Calculated properties

compound	symmetry	case	method	remark	result
fluorite-type PtAl2	Fm-3m	neutral Pt vacancy, 48-atom cell	DFT (LDA)	doubtful	density of states within about 0.4 eV of the Fermi level 0.376 states/eV per atom
BiSb3Te6	Cm	-	DFT (PBEsol)	-	density of states within about 0.4 eV of the Fermi level 0.176 states/eV per atom
Pb2Ge5Si5	P3m1	Bi substituting for Pb (site 2 of 2), 1 in 6	revPBE+D3(BJ)	-	density of states within about 0.4 eV of the Fermi level 0.162 states/eV per atom
PtRuO4	Cmmm	neutral O vacancy defect (Vac_O) (next to 1 Pt and 2 Ru), 24 atoms per supercell	DFT (PBEsol)	-	density of states within about 0.4 eV of the Fermi level 0.523 states/eV per atom
CdI2-type PtSe2	-	neutral Se vacancy defect (Vac_Se), 27 atoms per supercell	PBE+D3(BJ)	-	density of states within about 0.4 eV of the Fermi level 0.341 states/eV per atom
FeCo2B	Pnma	-	DFT (LDA)	-	density of states within about 0.4 eV of the Fermi level 1.027 states/eV per atom; spin polarisation near the Fermi level -43.87 %; largest spin moment on one atom 2.142 μB
FeB-type LaSi	Pnma	As atom occupying a Si lattice site (As_Si), substituted fraction x = 1/16	DFT (PBEsol)	-	density of states within about 0.4 eV of the Fermi level 0.800 states/eV per atom
MgInAl2Si2	Pmn21	Sb substituting for Si (next to 4 Al, 2 In and 3 Mg), 1 in 8	BLYP	-	density of states within about 0.4 eV of the Fermi level 0.332 states/eV per atom
AuCuSb2	P-3m1	-	DFT (PBEsol)	doubtful: the k-mesh, or the interpolation on it, may be too coarse	density of states within about 0.4 eV of the Fermi level 0.398 states/eV per atom
SnIn2Au2Sb	Amm2	-	DFT (r2SCAN)	-	density of states within about 0.4 eV of the Fermi level 0.373 states/eV per atom
3R-CaSi2	R-3m	As substituting for Si, 1 in 32	DFT (r2SCAN)	doubtful	density of states within about 0.4 eV of the Fermi level 0.213 states/eV per atom
TaHf3S3Se5	Pm	-	MS2	doubtful	density of states within about 0.4 eV of the Fermi level 0.244 states/eV per atom